orthorhombic Mg₂ZnIn (Imm2) by PBEsol (remark: doubtful: it includes the strain energy of another functional's geometry) -> mixing enthalpy with respect to P-6m2 MgIn and P-6m2 MgZn 7.150 meV per atom